DFT results

With SCAN+rVV10, we obtain for lithium indium gallium selenide (Li2InGaSe4) (I-4) (under 1.5 GPa pressure) a volume per atom of 24 Å³ per atom.
With SCAN, we obtain for Ag2BaSiS4 (I222) an electron effective mass m* of 0.28 m0.